Computed values

trigonal AgScS₂ (P3m1, no. 156) | PBEsol | ε(0): 18.3
trigonal Pt₂TiS₂Se₄ (P3m1, no. 156) | rVV10 | cell volume per atom: 21.4 Å³/atom